DFT results

[ωB97M-V//r2SCAN+rVV10] F-covered amorphous Al₂O₃ (7.2 F atoms/nm²), reaction Al* + 3 F* + 3 HCOOH(g) → Al vacancy + Al(HCOO)3(g) + 3 HF(g) at a top Al atom (originally bonded to 2 O and 2 F), 1.11 nm² surface cell (remark: r2SCAN+rVV10 missed its lab check on which materials etch; one patch of a glass that a learned potential made; the surface is metastable, as it has a lower form): overall reaction energy per removed atom = 2.97 eV
[ωB97M-V//r2SCAN+rVV10] bulk HfF4 in C2/c, etch reaction HfF4(s) + 2 PMe3(g) → HfF4(PMe3)2(g) (remark: only r2SCAN+rVV10 has a lab check's verdict): overall reaction energy per removed atom = 1.08 eV
[r2SCAN+rVV10] AlF₃ (amorphous), reaction Al* + 3 F* + 3 SiH4(g) → Al vacancy + AlH3(g) + 3 SiH3F(g) at a top Al atom (originally bonded to 5 F), 1.39 nm² surface cell (remark: this method missed its lab check on which materials etch; one site of one small amorphous model): overall reaction energy per removed atom = 6.26 eV
[RPBE//r2SCAN+rVV10] β-ZrF₄ (100) surface, reaction Zr* + 4 F* + Hdmae(g) → Zr vacancy + ZrF3(dmae)(g) + HF(g) (dmae = 2-dimethylaminoethoxide) at a top Zr atom (originally bonded to 6 F), 1.54 nm² surface cell (remark: r2SCAN+rVV10 missed its lab check on which materials etch): overall reaction energy per removed atom = 0.83 eV
[ωB97M-V//r2SCAN+rVV10] fivefold site on the (100) surface of ScF₃, reaction Sc* + 3 F* + SiBr4(g) → Sc vacancy + ScF2Br(g) + SiFBr3(g) at a top Sc atom (originally bonded to 5 F), 1.62 nm² surface cell (remark: r2SCAN+rVV10 missed its lab check on which materials etch; the vacancy's form may be peculiar to r2SCAN+rVV10): overall reaction energy per removed atom = 4.99 eV
[HSE06-D3(BJ)//r2SCAN+rVV10] MgCl₂ in its bulk form in R-3m, etch reaction MgCl2(s) + NH3(g) → MgCl2(NH3)(g) (remark: only r2SCAN+rVV10 has a lab check's verdict): overall reaction energy per removed atom = 1.49 eV
[ωB97M-V//r2SCAN+rVV10] (0001) LaF₃, reaction La* + 3 F* + 3 CH3COOH(g) → La vacancy + La(CH3COO)3(g) + 3 HF(g) at a top La atom (originally bonded to 9 F), 1.33 nm² surface cell (remark: r2SCAN+rVV10 missed its lab check on which materials etch): overall reaction energy per removed atom = 6.11 eV
[HSE06-D3(BJ)//r2SCAN+rVV10] GaF₃ (amorphous), reaction Ga* + 3 F* + SiCl4(g) → Ga vacancy + GaF2Cl(g) + SiFCl3(g) at a top Ga atom (originally bonded to 5 F), 1.39 nm² surface cell (remark: r2SCAN+rVV10 missed its lab check on which materials etch; one site of one small amorphous model): overall reaction energy per removed atom = 1.87 eV
[HSE06-D3(BJ)//r2SCAN+rVV10] YF₃ in its bulk form in Pnma, etch reaction YF3(s) + 3 H2(g) → YH3(g) + 3 HF(g) (remark: only r2SCAN+rVV10 has a lab check's verdict): overall reaction energy per removed atom = 11.45 eV
[rev-vdW-DF2//r2SCAN+rVV10] fluorinated rutile SnO₂(110) (9.3 F/nm²), reaction Sn* + 4 F* + 2 CH4(g) → Sn vacancy + SnF2(CH3)2(g) + 2 HF(g) at a top Sn atom (originally bonded to 5 O and 1 F), 1.29 nm² surface cell (remark: r2SCAN+rVV10 missed its lab check on which materials etch; sensitive to the slab's thickness): overall reaction energy per removed atom = 5.60 eV
[HSE06-D3(BJ)//r2SCAN+rVV10] m-HfO₂(-111) chlorinated to 9.2 Cl per nm², reaction Hf* + 4 Cl* + Hacac(g) → Hf vacancy + HfCl3(acac)(g) + HCl(g) at a top Hf atom (originally bonded to 4 O and 3 Cl), 1.31 nm² surface cell (remark: r2SCAN+rVV10 missed its lab check on which materials etch; includes the strain of a crowded layer; may include a rearrangement of the surface): overall reaction energy per removed atom = 1.48 eV
[ωB97M-V//r2SCAN+rVV10] F-terminated bixbyite In₂O₃(111) (3.4 F nm⁻²), reaction In* + 3 F* + NH3(g) → In vacancy + InF3(NH3)(g) at a top In atom (originally bonded to 3 O and 3 F), 1.78 nm² surface cell (remark: not checked against measurements): overall reaction energy per removed atom = 5.16 eV
[rev-vdW-DF2//r2SCAN+rVV10] HfF₄ (amorphous), reaction Hf* + 4 F* + 4 HCl(g) → Hf vacancy + HfCl4(g) + 4 HF(g) at a top Hf atom (originally bonded to 6 F), 1.39 nm² surface cell (remark: r2SCAN+rVV10 missed its lab check on which materials etch; one site of one small amorphous model): overall reaction energy per removed atom = 3.06 eV
[ωB97M-V//r2SCAN+rVV10] (111) CaF₂, reaction Ca* + 2 F* + 2 HCl(g) → Ca vacancy + CaCl2(g) + 2 HF(g) at a top Ca atom (originally bonded to 7 F), 1.52 nm² surface cell (remark: r2SCAN+rVV10 missed its lab check on which materials etch): overall reaction energy per removed atom = 6.12 eV
[HSE06-D3(BJ)//r2SCAN+rVV10] CuCl2(001), reaction Cu* + 2 Cl* + Hacac(g) → Cu vacancy + CuCl(acac)(g) + HCl(g) at a top Cu atom (originally bonded to 4 Cl), 1.67 nm² cell (remark: r2SCAN+rVV10 missed its lab check on which materials etch; a lower magnetic state may exist; its electronic state is in doubt): overall reaction energy per removed atom = 3.27 eV
[HSE06-D3(BJ)//r2SCAN+rVV10] fluorine-passivated β-Ga₂O₃(010) with 11.6 fluorine atoms per nm², reaction Ga* + 3 F* + 2 H2O(g) → Ga vacancy + GaF(OH)2(g) + 2 HF(g) at a top Ga atom (originally bonded to 3 F and 2 O), 1.37 nm² surface cell (remark: r2SCAN+rVV10 missed its lab check on which materials etch; the surface is metastable, as it has a lower form): overall reaction energy per removed atom = 4.70 eV
[r2SCAN+rVV10] δ-ZnCl₂ (100) slab, reaction Zn* + 2 Cl* + 2 HCOOH(g) → Zn vacancy + Zn(HCOO)2(g) + 2 HCl(g) at a top Zn atom (originally bonded to 4 Cl), 1.82 nm² surface cell (remark: this method missed its lab check on which materials etch): overall reaction energy per removed atom = 3.38 eV
[HSE06-D3(BJ)//r2SCAN+rVV10] bulk MgF2 in P42/mnm, etch reaction MgF2(s) + 2 NH3(g) → MgF2(NH3)2(g) (remark: only r2SCAN+rVV10 has a lab check's verdict): overall reaction energy per removed atom = 2.00 eV
[rev-vdW-DF2//r2SCAN+rVV10] fluorinated wurtzite ZnO(10-10), with 11.9 F per nm², reaction Zn* + 2 F* + N2H4(g) → Zn vacancy + ZnF2(N2H4)(g) at a top Zn atom (originally bonded to 4 F and 1 O), 1.34 nm² cell (remark: not checked against measurements; the surface is metastable, as it has a lower form): overall reaction energy per removed atom = 1.28 eV
[r2SCAN+rVV10] NiCl2(10-14), reaction Ni* + 2 Cl* + 2 H2(g) → Ni vacancy + NiH2(g) + 2 HCl(g) at a top Ni atom (originally bonded to 5 Cl), 1.44 nm² cell (remark: this method missed its lab check on which materials etch; another spin state is close in energy): overall reaction energy per removed atom = 6.51 eV
[RPBE//r2SCAN+rVV10] ZrO₂(-111) (monoclinic, fluorinated surface, 18.0 F/nm²), reaction Zr* + 4 F* + 3 HBr(g) → Zr vacancy + ZrFBr3(g) + 3 HF(g) at a top Zr atom (originally bonded to already come out onto the surface, 6.4 Å from its site, and has 6 F), surface: rebuilt, cell area: 1.33 nm² (remark: r2SCAN+rVV10 missed its lab check on which materials etch; the surface has many rebuilt forms, and lower ones may exist; the surface is metastable, as it has a lower form): overall reaction energy per removed atom = 1.60 eV
[ωB97M-V//r2SCAN+rVV10] (10-14) CoCl₂, reaction Co* + 2 Cl* + 2 Hhfac(g) → Co vacancy + Co(hfac)2(g) + 2 HCl(g) at a top Co atom (originally bonded to 5 Cl), 1.49 nm² surface cell (remark: r2SCAN+rVV10 missed its lab check on which materials etch; another spin state is close in energy): overall reaction energy per removed atom = 2.37 eV
[ωB97M-V//r2SCAN+rVV10] SnF₄ in its bulk form in I4/mmm, etch reaction SnF4(s) + TMEDA(g) → SnF4(TMEDA)(g) (TMEDA = tetramethylethylenediamine) (remark: only r2SCAN+rVV10 has a lab check's verdict): overall reaction energy per removed atom = -0.64 eV
[ωB97M-V//r2SCAN+rVV10] MnCl₂ in its bulk form in R-3m, etch reaction MnCl2(s) + TMEDA(g) → MnCl2(TMEDA)(g) (TMEDA = tetramethylethylenediamine) (remark: only r2SCAN+rVV10 has a lab check's verdict): overall reaction energy per removed atom = 0.30 eV
[r2SCAN+rVV10] ZnF₂ in its bulk form in P42/mnm, etch reaction ZnF2(s) + CH3OH(g) → ZnF(OCH3)(g) + HF(g): overall reaction energy per removed atom = 3.21 eV
[HSE06-D3(BJ)//r2SCAN+rVV10] α-PdCl₂ (110), reaction Pd* + 2 Cl* + 2 NH3(g) → Pd vacancy + PdCl2(NH3)2(g) at a top Pd atom (originally bonded to 4 Cl), 1.55 nm² surface cell (remark: not checked against measurements): overall reaction energy per removed atom = 1.87 eV
[RPBE//r2SCAN+rVV10] Co(0001) + adatom, reaction Co* + 2 CO(g) → Co(CO)2(g) at the added Co atom (originally bonded to 3 Co), 1.31 nm² surface cell (remark: not checked against measurements): overall reaction energy per removed atom = -0.22 eV